Calculated properties

Q: What does PBEsol ΔSCF on r²SCAN geometries give for an O atom (bonded to 2 Hf at 1.97 to 2.04 Å and 1 La at 2.41 Å; bonded to the added La; 2.7 Å into the monoclinic HfO2(001) from the electrode's outer plane) at La on Ti's site (0.5 Å outside the electrode's outer plane) in a stack of monoclinic HfO$_2$(001) film with Ti$_3$AlC(001) top and bottom electrodes (remark: atoms' shifts narrowly missed their lab check; one small model of the interface; atoms move off their sites; the stack's own moments are left out; the shift's zero is unsure by a few tenths of an eV)?
A: The O 1s binding energy shift referenced to the average in defect-free monoclinic HfO$_2$(001) at 3–5.5 Å from the metal is -0.90 eV, the O 1s core-level shift in the initial-state approximation, referenced to the average over sites 3–5.5 Å from the metal in defect-free m-HfO$_2$(001) is -0.53 eV and the core-hole screening contribution to the O 1s BE shift, referenced to the average over sites 3–5.5 Å from the metal in defect-free m-HfO$_2$(001) is -0.37 eV.

Q: What does r²SCAN ΔSCF give for an O$_{i}$-Hf$_{Ga}$ pair in monoclinic gallium(III) oxide (charge +1, on the Ga site with 6 O at 1.94 to 2.07 Å and the O site with 3 Ga at 1.84 to 1.94 Å, atom: O with 1 O at 1.54 Å, 1 Ga at 2.05 Å and 1 Hf at 2.12 Å, part of the defect) (remark: such values missed their lab check)?
A: The O 1s core-level shift with respect to the site-averaged pristine bulk value is 1.87 eV, the initial-state contribution to the O 1s core-level shift relative to the average over O sites in the perfect crystal is 2.26 eV and the screening contribution to the O 1s binding-energy shift vs. the oxygen site average in the pristine crystal is -0.39 eV.

Task: estimate the r²SCAN ΔSCF result for the O atom (of those within 4 Å) whose 1s level changes most at an O vacancy (charge +2) in a-InGaZnO$_4$ model prepared by cooling at 3 K/ps (remark: not checked against measurements; a learned potential made the glass; without the cell's charged background, about 0.2 eV higher per unit of positive charge; some sites aren't minima in HSE06; some sites include a lasting rearrangement of the glass).
Answer: average O 1s chemical shift for oxygen bonded to 1 In, 1 Ga and 1 Zn (4 sites, relative to the mean oxygen binding energy in the defect-free film) 0.10 eV and average O 1s chemical shift for oxygen bonded to 1 In, 1 Ga and 2 Zn (4 sites, relative to the mean oxygen binding energy in the defect-free film) 0.33 eV

Q: What does HSE06 ΔSCF on r²SCAN geometries give for an O atom (neighbours Ga at 1.81 Å (which has 4 O), In at 2.10 Å (5 O), In at 2.16 Å (6 O)) in amorphous In-Ga-Zn oxide (In:Ga:Zn = 5:1:3) (defect-free, quenched sample 5) (remark: not checked against measurements; a learned potential made the glass)?
A: The O 1s BE shift vs. mean O BE of the defect-free film is 0.19 eV.

Task: estimate the r²SCAN ΔSCF result for an Y$_{Al}$-F$_{O}$ pair in α-aluminum oxide (R$\bar{3}$c) (charge +1, atom: O with 3 Al at 1.84 to 1.94 Å and 1 Y at 2.28 Å, 2.3 Å from the defect) (remark: such values missed their lab check).
Answer: O 1s core-level binding energy shift from the defect-free crystal 0.17 eV, initial-state O 1s binding-energy shift with respect to the pristine crystal 0.32 eV and final-state term of the O 1s CLS (referenced to the defect-free bulk) -0.15 eV

Task: estimate the r²SCAN ΔSCF result for the O atom (of those within 4 Å) whose 1s level changes most at an O vacancy holding one H (charge -1; with two electrons trapped on metals) in In-Ga-Zn oxide (amorphous, 2:1:1 metal atomic ratio) (remark: not checked against measurements; a learned potential made the glass; without the cell's charged background, about 0.2 eV higher per unit of positive charge; most sites may ionize in a larger cell; some sites aren't minima in HSE06; some sites include a lasting rearrangement of the glass; most sites are probably less stable than at charge +1).
Answer: O 1s core-level shift (CLS) averaged over 34 sites and referenced to the mean O binding energy in the defect-free film -0.25 eV, lowest of 34 site-resolved oxygen 1s binding-energy shifts, with the oxygen mean in the defect-free film taken as zero -1.00 eV, maximum ΔE$_B$(O 1s) over 34 sites, referenced to the mean for O in the defect-free film 0.60 eV, average O 1s binding energy of the 6 sites bonded to 2 In and 1 Ga minus the average for O in the defect-free film -0.05 eV, average O 1s binding energy of the 3 sites bonded to 2 In and 1 Zn minus the average for O in the defect-free film -0.81 eV and mean O 1s core-level binding-energy shift over the 5 sites bonded to 3 In (relative to the O mean in the defect-free film) -0.74 eV

Q: What does r²SCAN ΔSCF give for an O atom (neighbours Ga at 1.81 Å (which has 4 O), Zn at 1.89 Å (4 O), Zn at 1.95 Å (4 O); 2.65 Å from the defect) at interstitial H (charge -1; as H on metal; nearest metals Zn at 1.6 Å, Zn at 1.7 Å, Ga at 2.8 Å, Ga at 3.3 Å and Zn at 3.4 Å) in a-GaZnO (Ga:Zn = 1:1) (remark: not checked against measurements; a learned potential made the glass; usually not the lowest form at this charge; includes a lasting rearrangement of the glass; without the cell's charged background, about 0.2 eV higher per unit of positive charge)?
A: The O 1s BE shift vs. mean O BE of the defect-free film is -0.35 eV.

Task: estimate the r²SCAN ΔSCF result for an O atom (neighbours Ga at 1.83 Å (which has 4 O), Ga at 1.85 Å (5 O), Ga at 1.98 Å (4 O); 2.53 Å from the defect) at interstitial H (charge -1; as H on metal; nearest metals Ga at 1.6 Å, Ga at 2.5 Å, Zn at 2.6 Å, Ga at 2.9 Å and Ga at 3.1 Å) in a-GaZnO (Ga:Zn = 2:1) (remark: not checked against measurements; a learned potential made the glass; usually not the lowest form at this charge; without the cell's charged background, about 0.2 eV higher per unit of positive charge).
Answer: O 1s BE shift vs. mean O BE of the defect-free film -0.16 eV

Task: estimate the r²SCAN ΔSCF result for a Cu$_{i}$-Ca$_{Hf}$ pair in monoclinic hafnia (P2$_1$/c) (charge +1, atom: O with 1 Cu at 1.82 Å, 2 Hf at 2.11 to 2.19 Å and 1 Ca at 2.32 Å, 1.8 Å from the defect) (remark: such values missed their lab check; less sure, as charge may have moved towards the hole).
Answer: O 1s XPS chemical shift vs. the equivalent site in the defect-free crystal 0.67 eV, O 1s core-level shift with respect to the site-averaged pristine bulk value 0.43 eV and final-state term of the O 1s CLS (referenced to the equivalent site in the defect-free bulk) -0.52 eV

Q: What does LAK ΔSCF on r²SCAN geometries give for an O atom (of a hydroxyl; neighbours Ga at 1.86 Å (which has 5 O), In at 2.26 Å (6 O); H at 0.982 Å; 0.98 Å from the defect) at interstitial H (charge +1; as a hydroxyl; nearest metals Ga at 2.3 Å, Ga at 2.5 Å, Ga at 2.7 Å, In at 2.9 Å and In at 3.1 Å) in a-InGaO (In:Ga = 1:5) (remark: a learned potential made the glass; without the cell's charged background, about 0.2 eV higher per unit of positive charge)?
A: The O 1s BE shift vs. mean O BE of the defect-free film is 0.83 eV.

Task: estimate the r²SCAN ΔSCF on r²SCAN+rVV10 geometries result for an O atom (in CH3O3S; bonded to S; one of 2 alike) of reacted MeSO3H (split into CH3O3S (on Si) and H (on O)) on dried a-SiO$_2$ with strained, exposed Si atoms and 1.4 free OH groups per nm² (at a coverage of 0.69/nm²) (remark: not checked against measurements; one small patch, and a learned potential made the glass; the surface is metastable, as it has a lower form; other products may be lower).
Answer: O 1s binding energy minus that of O bonded to S in gaseous CH3SO3H -0.13 eV

Q: What does r²SCAN ΔSCF on HSE06 geometries give for an O atom (bonded to 3 Zn at 1.97 to 2.10 Å and 1 In at 2.10 Å; 2.9 Å from the defect's centre; 2.9 Å into the amorphous InGaZn4O7 from the interface) at an O vacancy with added N (charge -1; 2.1 Å into the amorphous InGaZn4O7 from the interface) in a stack of a-Al$_2$O$_3$ on a-InGaZn$_4$O$_7$ (remark: atoms' shifts narrowly missed their lab check; one small model of the interface)?
A: The XPS binding-energy shift of O 1s from the same atom's defect-free value is -0.64 eV.